Q: What does r²SCAN give for SrRh₂B₂ (space group No. 70)?
A: The formation energy is -0.65 eV atom⁻¹.

Q: What does PET-OMat-S (machine-learned potential) give for Nb₂B₃ (space group No. 63)?
A: The formation energy is -0.74 eV atom⁻¹.